## chlorinated rutile TiO2(110), with 2.6 terminal Cl and 2.6 bridging Cl per nm², O atom (bonded to H and C, and to Ti of the surface; donating an H bond to Cl) of intact adsorbed EtOH, surface coverage 0.87 nm⁻²
r2SCAN ΔSCF on r2SCAN+rVV10 geometries results
remark: its lab check passed, but had no case like this
O 1s core ionization energy (relative to the vacuum level of the surface with no adsorbate, calibrated using one experimental peak): 539.15 eV
O 1s CLS relative to the substrate component: 2.58 eV
O 1s core-level shift excluding final-state screening, relative to the same line of the substrate: 0.98 eV
final-state (screening) contribution to the O 1s binding energy shift from the substrate line: 1.60 eV

## Rh(111) (clean surface), O atom (bonded to W, and to Rh of the surface) of intact adsorbed WOCl4, surface coverage 1.01 nm⁻²
r2SCAN ΔSCF on r2SCAN+rVV10 geometries results
remark: its lab check passed, but had no case like this; partly dissociated, with a bond stretched by over 18%; at best metastable, as a reacted form is lower
O 1s core-level binding energy (CLBE, Fermi-level reference, aligned to one measured peak): 530.53 eV

## α-cristobalite SiO2(101) surface with 4.9 single silanol groups per nm², O atom (in C2H6GaO3; bonded to C and O) of the adsorbed product of the step O-GaMe2* + O3 → O-GaMe(OOOMe)* (earlier: GaMe3 binds at O-H and loses Me as CH4), surface coverage 0.61 nm⁻²
HSE06 ΔSCF on r2SCAN+rVV10 geometries results
remark: its lab check passed, but had no case like this; the product may have lower forms
O 1s core ionization energy (relative to the vacuum level of the surface with no adsorbate, calibrated using one experimental peak): 539.07 eV
O 1s CLS relative to the substrate component: 1.12 eV

## bare GaN(10-10), O atom (bonded to H and O, and to Ga of the surface) of intact adsorbed H2O2, coverage 1.01 per nm²
HSE06 ΔSCF on r2SCAN+rVV10 geometries results
remark: its lab check passed, but had no case like this; at best metastable, as a reacted form is lower; less sure, as electrons probably drifted into a level that the hole pulls down
O 1s core ionization energy (relative to the vacuum level of the surface with no adsorbate, calibrated using one experimental peak): 539.77 eV

## a-InGaZnO4 (6.9 OH/nm²), surface O atom (bonded to Ga, and to Sn of the adsorbate; 0.7 Å above the adsorbate-free surface's top heavy atom) beside the adsorbed product of the step O-H* + O-Sn(NMe2)3* → (O)2Sn(NMe2)2* + HNMe2 (earlier: Sn(NMe2)4 binds at O-H and loses NMe2 as HNMe2), surface coverage 0.86 nm⁻²
HSE06 ΔSCF on r2SCAN+rVV10 geometries results
remark: its lab check passed, but had no case like this; one small patch, and a learned potential made the glass; the surface is metastable, as it has a lower form; the product may have lower forms
O 1s core ionization energy (relative to the vacuum level of the surface with no adsorbate, calibrated using one experimental peak): 534.68 eV
O 1s CLS relative to the substrate component: 0.15 eV

## bare, distorted (100) surface of cubic TaN, O atom (bonded to C and Si, and to Ta of the surface; O-C 1.44 Å, O-Si 1.70 Å, O-surface Ta 2.23 Å) of intact adsorbed Si(OEt)4, surface coverage 0.65 nm⁻²
PBEsol ΔSCF on r2SCAN+rVV10 geometries results
remark: its lab check passed, but had no case like this; the thin slab distorts; the surface is metastable, as it has a lower form; the slab is probably too thin, so it may be 0.4 eV off; the hole is probably overscreened in this small cell
O 1s core-level binding energy (CLBE, Fermi-level reference, aligned to one measured peak): 533.90 eV

## silicon (100) surface in the 2×1 reconstruction with one hydrogen atom bonded to each dimer atom, O atom (in C5H12CuNO; bonded to C and Cu) of the adsorbed product of the step Si-H* + Cu(dmap)2 → Si-Cu(dmap)* + Hdmap (dmap = 1-dimethylamino-2-propoxo), surface coverage 0.85 nm⁻²
r2SCAN ΔSCF on r2SCAN+rVV10 geometries results
remark: its lab check passed, but had no case like this; the product may have lower forms
O 1s core ionization energy (relative to the vacuum level of the surface with no adsorbate, calibrated using one experimental peak): 534.22 eV

## a-HfO2 (6.7 OH/nm²), O atom (in C9H21O3Ti; bonded to C and Ti, and to Hf of the surface) of the adsorbed product of the step O-H* + Ti(OiPr)4 → O-Ti(OiPr)3* + iPrOH, surface coverage 0.84 nm⁻²
PBEsol ΔSCF on r2SCAN+rVV10 geometries results
remark: its lab check passed, but had no case like this; one small patch, and a learned potential made the glass; the product may have lower forms
O 1s core ionization energy (relative to the vacuum level of the surface with no adsorbate, calibrated using one experimental peak): 535.61 eV
O 1s CLS relative to the substrate component: 1.10 eV

## fully H-covered Ge(111) (one terminal H per top Ge), O atom (in ClMoO2; bonded to Mo; one of 2 alike) of the adsorbed product of the step Ge-H* + MoO2Cl2 → Ge-MoO2Cl* + HCl, surface coverage 0.80 nm⁻²
PBEsol ΔSCF on r2SCAN+rVV10 geometries results
remark: its lab check passed, but had no case like this; the product may have lower forms; less sure, as electrons probably drifted into a level that the hole pulls down
O 1s core ionization energy (relative to the vacuum level of the surface with no adsorbate, calibrated using one experimental peak): 535.34 eV

## pristine hexagonal La2O3(0001), surface O atom (bonded to N of the adsorbate; 2.7 Å above the adsorbate-free surface's top heavy atom) beside reacted NF3 (split into NO (with O from the slab, on La and O) and 3 × F (on La)), surface coverage 0.83 nm⁻²
r2SCAN ΔSCF on r2SCAN+rVV10 geometries results
remark: its lab check passed, but had no case like this; other products may be lower; a little less sure, as it converged slowly
O 1s core ionization energy (relative to the vacuum level of the surface with no adsorbate, calibrated using one experimental peak): 537.39 eV

## bare β-Si3N4(0001), O atom (in OH; bonded to H, and to Si of the surface; donating an H bond to N) of reacted HCOOH (split into OH (on Si) and CHO (on N and Si)), coverage 0.67 per nm²
HSE06 ΔSCF on r2SCAN+rVV10 geometries results
remark: its lab check passed, but had no case like this; the surface is metastable, as it has a lower form; other products may be lower
O 1s core ionization energy (relative to the vacuum level of the surface with no adsorbate, calibrated using one experimental peak): 537.45 eV

## bare (100) face of MgO, surface O atom (bonded to 5 Mg, and to Al of the adsorbate; 0.3 Å above the adsorbate-free surface's top heavy atom) beside intact adsorbed AlMe2(OiPr), surface coverage 0.71 nm⁻²
HSE06 ΔSCF on r2SCAN+rVV10 geometries results
remark: its lab check passed, but had no case like this
O 1s core ionization energy (relative to the vacuum level of the surface with no adsorbate, calibrated using one experimental peak): 534.70 eV
O 1s CLS relative to the substrate component: 1.00 eV